DFT results

Sr2V2O7 [C2/m, No. 12] by r2SCAN shifted to the HSE06 gap → long-wavelength refractive index 1.87, optical dielectric constant 3.50, RI at 589 nm 1.92, long-wavelength Δn 0.084, birefringence at a wavelength of 589 nm 0.089, V_d 26
Hf4CuInN2 [P-6m2] by r2SCAN meta-GGA → spectral extent of optical hyperbolicity 0.00 eV, mean ε2 over 800–2500 nm (interband only, no Drude term) 32
Hf2NiAsP [P63/mmc] by r2SCAN meta-GGA → calculated band gap in the presence of spin-orbit coupling 0.00 eV
MgTiIrAl [F-43m] by r2SCAN meta-GGA → r2SCAN E_g w/o SOC 1.11 eV